DFT results

r2SCAN+D3(BJ) gives a neutral Ga interstitial in As5GaIn6N2 (R3m, #160) (42 atoms/cell) an electronic DOS in a window of about ±0.4 eV centered on the Fermi energy of 0.097 states/eV per atom.

r2SCAN predicts that AlCuRh (Fmmm, #69) has an a of 5.658 Å, a unit cell dimension b of 7.972 Å, a length of lattice vector c of 8.417 Å, a ρ_calc of 6.769 g/cm3, a mean distance to the closest neighbouring atom of 2.483 Å and a mean bond length at the Cu site for 10-fold coordination of 2.741 Å.

r2SCAN+D3(BJ)-ATM gives a neutral Ti vacancy defect (16-fold site) in Al6Ti7 (R-3m, #166) (supercell of 52 atoms, under titanium-rich conditions) a formation energy of 3.0 eV.

r2SCAN gives a (11-20)-oriented surface of Ni3Pt2Sn4 (P3m1, #156) (6.2 Å slab) a work function φ of 4.6 eV.

r2SCAN+SOC gives a (111)-oriented surface of Br6Rb2W (Fm-3m, #225) (17.9 Å slab) (remark: doubtful: it includes the strain energy of another functional's geometry) an E_surf of 0.1 J/m².

HISS predicts that a (101)-oriented surface of AsFLaRh (P4/nmm, #129) (10.9 Å slab) has a computed bandgap of 0.0 eV.

PBEsol gives Sr3GeN3 (R-3) a cell volume per atom of 19 Å^3/atom.

PBEsol gives a (11-20)-oriented surface of CoCuO3 (R-3, #148) (4.8 Å slab) (remark: doubtful) a work function φ of 6.1 eV.

LDA predicts that a (100)-oriented surface of Cu3O6V (Cmc21, #36) (7.9 Å slab) has a net magnetization of 0.1 μB/atom.

r2SCAN+D3(BJ) predicts that a sheet of 2H-NbTe2 (P63/mmc) (2 layers) has an energy of cleavage of 0.5 J/m².

r2SCAN predicts that Co6AgIrAl8 (Pm-3m) has an electronic DOS in a window of about ±0.4 eV centered on the Fermi energy of 0.362 states/eV per atom and an electron spin polarization in an energy window around EF of 33.45 %.

r2SCAN+SOC gives a (100)-oriented surface of zinc telluride (ZnTe) (P42/mnm, #136) (11.1 Å slab) (remark: doubtful: it includes the strain energy of another functional's geometry) an E_surf of 0.2 J/m². Experiment gives ZnTe (F-43m) a surface energy of 0.56 J/m² ((110) face, fracture energy, fracture experiments).

r2SCAN predicts that a (100)-oriented surface of CdGeNa2O4 (I-4, #82) (10.3 Å slab) has an ionization energy of 6.3 eV.

r2SCAN+SOC predicts that In-site Mg in Au2InPd (I-4m2, #119) (1 out of 8) has a substitution energy E_sub of -0.9 eV.

PBEsol gives Hg-site Al (3-fold site) in Cs2Hg3S8Sn2 (P-1, #2) (1 out of 6) an a of 6.777 Å, a unit cell dimension b of 7.880 Å, a length of lattice vector c of 9.194 Å, a mean dopant-site bond length (CN = 3) of 2.263 Å and a volume change per atom of -0.759 %.

r2SCAN+rVV10 predicts that TaNb2ReS8 (Imm2) has an electronic DOS in a window of about ±0.4 eV centered on the Fermi energy of 0.379 states/eV per atom.